First-principles data

With r2SCAN, we obtain for a Ga atom (bonded to 4 O; 3.33 Å from the defect) at interstitial H (charge -1; as H on metal; nearest metals Zn at 1.6 Å, Ga at 1.7 Å, Zn at 3.0 Å, Zn at 3.2 Å and Ga at 3.3 Å) in glassy InGaZnO<sub>4</sub> (remark: not checked against measurements; a learned potential made the glass; usually not the lowest form at this charge; without the cell's charged background, about 0.2 eV higher per unit of positive charge; with the core hole its sign may differ) an initial-state chemical shift of the Ga 1s binding energy from its mean in the defect-free film of -0.08 eV and a change in the atom's initial-state Ga 1s binding energy on introducing the defect of 0.04 eV.